We ran PBEsol on monoclinic Sc2CoSi2 (scandium cobalt silicide) in C2/m, no. 12 and found that its magnetic moment is 0.0 μB per atom.
When cubic La3PbO (lanthanum lead oxide) in Pm-3m, no. 221 is calculated with r²SCAN+rVV10, the ΔE_f is -1.7 eV/atom.
We ran HSE06 on alpha-tetraarsenic tetrasulfide and found that its computed band gap is 2.5 eV. As measured, it has a band gap of 2.5 eV (realgar).
We ran r²SCAN+rVV10 on tetragonal ditungsten boride (W2B) in I4/mcm, no. 140 and found that its ΔE_f is -0.3 eV/atom. As measured, it has a formation enthalpy of -66.9 kJ/mol (tetragonal, 298 K).
When monoclinic BaSn2Br6 (barium tin bromide) in P21/c, no. 14 is calculated with HSE06+D3, the computed band gap is 3.8 eV.
When tetragonal BeCdGe2P4 in I-4, no. 82 is calculated with HSE06, the computed minimum direct band gap is 2.03 eV.
We ran rev-vdW-DF2 on Ga8ZrGe3Br32 in C2/m and found that its computed band gap is 0.6 eV.
We ran r2SCAN on AuCu3-type GdSn3 and found that its G-modulus is 22 GPa and its E is 60 GPa.